## F-terminated Si(100)-(2×1) (one F per dimer atom), etch step (*O)2(*SiF)SiF + HF(g) → (*O)(*SiF)SiF2 + *OH (HF breaking the Si-O back bond; O inserted in two of its back bonds), in-plane cell area of 1.18 nm²
r2SCAN+rVV10 results
remark: not checked against measurements
adsorption energy before reaction (negative if bound): -0.37 eV
reaction energy (from the separated reactants to the product): -0.62 eV

## amorphous SiO₂ (4.1 OH/nm²), etch step (*O)SiF3 + CF2(g) → SiF3-CF2-*O (CF2 inserting into the Si-O back bond; once the site has reacted with 2 HF), bonded neighbors of one Si in the initial state: F (1.56 Å), F (1.57 Å), F (1.57 Å), O (1.60 Å), lateral cell area 1.45 nm²
HSE06-D3(BJ)//r2SCAN+rVV10 results
remark: not checked against measurements; one patch of a glass that a learned potential made; one site of one small amorphous model; the surface is metastable, as it has a lower form
adsorption energy before reaction (negative if bound): -0.38 eV
reaction energy (from the separated reactants to the product): -0.87 eV
reaction energy (from the separated reactants to the product, at the best site found): -0.93 eV

## hydrogen-passivated (2×1) reconstruction of the silicon (001) surface, outside the reaction site, reaction BCl3(g) → BCl2* + Cl* (dissociative adsorption; BCl2 goes to the Ge atom and Cl to the Si atom) at the two atoms of one dimer (bare Si and bare Ge), surface supercell of 2.36 nm²
RPBE//r2SCAN+rVV10 results
remark: not checked against measurements
adsorption energy before reaction (negative if bound): 0.18 eV
reaction energy (from the separated reactants to the product): -1.19 eV

## clean Ge(001)-2×1, reaction GeH4(g) → GeH3* + H* (dissociative adsorption) at neighbouring atoms of two dimers in one row (bare Ge and bare Ge), 2.56 nm² cell
RPBE//r2SCAN+rVV10 results
remark: not checked against measurements
adsorption energy before reaction (negative if bound): 0.18 eV
reaction energy (from the separated reactants to the product): -0.77 eV

## H-covered 4H-SiC(000-1) with bilayer steps, reaction SiHCl(g) + H* → SiH2Cl* (insertion in a surface bond) at a surface Si atom at a step's edge, 2.62 nm² cell
ωB97M-V//r2SCAN+rVV10 with a CCSD(T) cluster correction results
remark: not checked against measurements
adsorption energy before reaction (negative if bound): -0.75 eV
reaction energy (from the separated reactants to the product): -2.00 eV